Formula	Case	Functional	Remark	Energy relative to the wurtzite phase [meV per formula unit]
planar-constrained hexagonal h-GaN with 25% of the cations replaced by Mg and 12.5% by Ta	σ = 0, single SQS configuration, Ga30Mg12Ta6N48	r2SCAN+rVV10	not checked against measurements	210.0
B-doped zinc-blende AlN (8.33% of cations replaced)	σ = 0, single SQS configuration, Al44B4N48	r2SCAN+rVV10	not checked against measurements	45.2
rock salt GaN with Zn on 8.33% of the cation sites and Nb on 4.17% of the cation sites	stress-free, one quasi-random Ga42Zn4Nb2N48 cell	HSE06 on r2SCAN+rVV10 geometries	the same calculation in r2SCAN+rVV10 missed its lab check	853.6
rocksalt-structured AlN with substitutional In at a cation fraction of 4.17%	σ = 0, single SQS configuration, Al46In2N48	r2SCAN+rVV10	this method missed its lab check	356.7
planar-constrained hexagonal h-AlN with 12.5% of the cations replaced by Mg and 12.5% by Hf	σ = 0, single SQS configuration, Al36Mg6Hf6N48	HSE06 on r2SCAN+rVV10 geometries	not checked against measurements	110.0
planar-constrained hexagonal h-AlN with 4.17% of the cations replaced by Zn and 4.17% by Hf	σ = 0, single SQS configuration, Al44Zn2Hf2N48	PBEsol	not checked against measurements	170.5
Zn-doped GaN in the planar-constrained layered hexagonal phase (18.8% cation substitution, compensating vacancies at 6.25% of N sites)	σ = 0, single SQS configuration, Ga39Zn9N45	HSE06 on r2SCAN+rVV10 geometries	not checked against measurements	360.5
h-BN-like AlN with 50% Er substitution on the cation sublattice, layers constrained to be planar	σ = 0, single SQS configuration, Al24Er24N48	LDA	not checked against measurements	106.9
layered hexagonal AlN, held flat	under no external stress	r2SCAN+rVV10	not checked against measurements	217.4
layered hexagonal (held flat) Al0.83Sc0.17N with Lu on 2.08% of the cation sites	stress-free, one quasi-random Al39Sc8LuN48 cell	PBEsol	not checked against measurements	104.3
B-doped zinc-blende AlN (16.7% of cations replaced)	σ = 0, single SQS configuration, Al40B8N48	PBEsol	not checked against measurements	66.7
planar-constrained hexagonal h-GaN with 8.33% of the cations replaced by Mg and 4.17% by Nb	σ = 0, single SQS configuration, Ga42Mg4Nb2N48	r2SCAN	not checked against measurements	396.2
Cr-doped zinc-blende AlN (8.33% of cations replaced)	σ = 0, single SQS configuration, Al44Cr4N48	PBEsol	not checked against measurements	16.6
Ca-Zr codoped zincblende GaN with 12.5% and 12.5% of the cations replaced, respectively	σ = 0, single SQS configuration, Ga36Ca6Zr6N48	PBEsol	not checked against measurements; sensitive to the k-mesh or electronic state	35.6
GaN:Be,O (rock salt, Be cation fraction 4.17%, O anion fraction 4.17%)	σ = 0, single SQS configuration, Ga46Be2N46O2	r2SCAN+rVV10	this method missed its lab check	861.1
Zn-doped zincblende Al0.67Sc0.33N (18.8% cation substitution) with charge-compensating vacancies on 6.25% of the N sites	σ = 0, single SQS configuration, Al23Sc16Zn9N45	r2SCAN	not checked against measurements	120.2
h-BN-like GaN with 4.17% Y substitution on the cation sublattice, layers constrained to be planar	σ = 0, single SQS configuration, Ga46Y2N48	r2SCAN	not checked against measurements	460.6
B1-phase AlN with Zn occupying 33.3% and V occupying 16.7% of cation sites	σ = 0, single SQS configuration, Al24Zn16V8N48	HSE06 on r2SCAN+rVV10 geometries	the same calculation in r2SCAN+rVV10 missed its lab check	351.6
layered hexagonal (held flat) ZnO with In on 4.17% of the cation sites and compensating vacancies on 2.08% of the cation sites	stress-free, one quasi-random Zn45In2O48 cell	LDA	not checked against measurements	98.5
zinc blende Zn0.67Mg0.33O with Na on 4.17% of the cation sites and compensating vacancies on 2.08% of the O sites	stress-free, one quasi-random Zn30Mg16Na2O47 cell	PBEsol	not checked against measurements	30.9
zinc blende AlN with O on 12.5% of the anion sites and compensating vacancies on 4.17% of the cation sites	stress-free, Al46N42O6 cell	LDA	not checked against measurements	48.5
rocksalt-structured GaN with substitutional In at a cation fraction of 4.17%	σ = 0, single SQS configuration, Ga46In2N48	r2SCAN	the same calculation in r2SCAN+rVV10 missed its lab check	932.1
layered hexagonal (held flat) Al0.75Sc0.25N with B on 4.17% of the cation sites	stress-free, one quasi-random Al34Sc12B2N48 cell	r2SCAN+rVV10	not checked against measurements	127.7
rock salt AlN with In on 8.33% of the cation sites	stress-free, one quasi-random Al44In4N48 cell	PBEsol	the same calculation in r2SCAN+rVV10 missed its lab check	309.5